Computed values

- Ba4PBiO (I4mm), +2.25% shear strain between [100] and [001]: HSEsol calculated energy band gap 1.03 eV